TaNbIn in I4mm, (100) surface, 5.2 Å film / DFT-r2SCAN / E_vac − EF: 3.5 eV
RhCo3 intermetallic in P4/mmm, tetragonal, (110) surface plane, 5.4 Å film / DFT-PBEsol / E_vac − EF: 4.9 eV
La4RuIr intermetallic in Cmmm, orthorhombic, (100) surface plane, 4.7 Å film / HISS+SOC / E_vac − EF: 2.8 eV
NiCu2Sn4 intermetallic in C2/m, monoclinic, (010) surface plane, 4.1 Å film / DFT-PBEsol / E_vac − EF: 4.5 eV
nickel tungsten phosphide (NiWP2) in P6_3/mmc, hexagonal, (10-10) surface plane, 11.5 Å film / DFT-r2SCAN / E_vac − EF: 5.1 eV
barium gold germanide (BaAuGe), (11-20)-oriented slab, about 9 Å thick (on the ordered crystal's own axes), with Sr for the outermost Ba / DFT-HSE06 / E_vac − EF: 3.6 eV
manganese silicide (Mn8Si) in I4/mmm, tetragonal, (110) surface plane, 20.8 Å film / DFT-PBEsol (remark: doubtful) / E_vac − EF: 4.8 eV
MgHfZrAg intermetallic in P4mm, tetragonal, (110) surface plane, 8.9 Å film / DFT-r2SCAN / E_vac − EF: 3.8 eV
gray As, isolated sheet, 3 layers / HSE06+D3(BJ) (remark: doubtful) / E_vac − EF: 4.2 eV [experiment: As (R-3m): work function = 4.72 eV (photoelectric)]
WFePt2 in I4/mmm, (100) surface, 5.7 Å film / DFT-HSE06 / E_vac − EF: 5.0 eV
Cu2MoCl6, sheet / r2SCAN+D3(BJ) / E_vac − EF: 6.0 eV
niobium sulfide (NbS2) in R3m, rhombohedral, isolated sheet, 4 layers / DFT-r2SCAN / E_vac − EF: 5.4 eV
MgPt5Ag2 intermetallic in I4/mmm, tetragonal, (100) surface plane, 3.9 Å film / vdW-DF3-opt1 / E_vac − EF: 5.2 eV
Ta3Pt4 intermetallic, (110)-oriented slab, about 7 Å thick / DFT-r2SCAN / E_vac − EF: 4.8 eV
Co5Pd intermetallic in P4/mmm, tetragonal, (110) surface plane, 3.6 Å film / DFT-PBEsol / E_vac − EF: 4.8 eV
Y2ZnIn, (110) film, about 10 Å thick, with Sn for the outermost In / DFT (LDA) / E_vac − EF: 3.2 eV
niobium cobalt germanide (NbCoGe) in Pnma, orthorhombic, (010) surface plane, 3.7 Å film / DFT-r2SCAN / E_vac − EF: 4.6 eV
La6In2Al intermetallic in P-62m, hexagonal, (10-10) surface plane, 14.6 Å film / r2SCAN+SOC / E_vac − EF: 2.7 eV
Ge3Si2C in P3m1, trigonal, (11-20) surface plane, 5.6 Å film / DFT-HSE06 / E_vac − EF: 4.8 eV
Mg3Zr2 intermetallic in R-3m, rhombohedral, (10-11) surface plane, 11.0 Å film / r2SCAN+SOC / E_vac − EF: 3.7 eV
Ag7Cu2 in C2/m, (100) surface, 17.3 Å film / DFT-r2SCAN / E_vac − EF: 4.2 eV
Mg2LaAu4Zn in R-3m, (11-20) surface, 4.5 Å film / DFT-PBEsol / E_vac − EF: 3.9 eV
nickel copper antimonide (Ni2CuSb) in Fm-3m, cubic, (110) surface plane, 10.4 Å film / BLYP / E_vac − EF: 4.1 eV
TiIr, (010) film, about 8 Å thick ({110} on the underlying tetragonal axes), with Co for the outermost Ir / DFT-PBEsol / E_vac − EF: 4.1 eV